We ran r2SCAN meta-GGA on natrotantite (Na2Ta4O11) and found that its crystal density is 7.69 g cm⁻³, its energy relative to the most stable decomposition products is -7 meV atom⁻¹ and its cohesive energy of the solid is 6.83 eV atom⁻¹. As measured, it has a density of 7.706 g/cm³ (natrotantite, calculated from X-ray cell).

When hexagonal tricobalt nitride is calculated with r2SCAN meta-GGA, the net spin moment is 0.0 μB per atom.

When MnSn(BO3)2 in R-3 is calculated with r2SCAN+U, the elastic shear modulus is 73 GPa and the E is 189 GPa.

We ran r2SCAN+U on VW7(P2O7)8 in P-1 (remark: the magnetic order is undecided) and found that its maximum atomic magnetic moment μ_max is 1.55 μ_B, its net magnetization is 0.08 T and its ferromagnetic stabilization energy relative to the lowest competing magnetic order is -1 meV per magnetic atom.